DFT results

AgV2O6 (P-1) (element: O) was studied in r2SCAN+U, where its formation energy of a surface O vacancy equals -0.43 eV.
Within r2SCAN, Fe10Pt17Al3 (P-1) is found to have a ΔE_f of -0.5 eV/atom.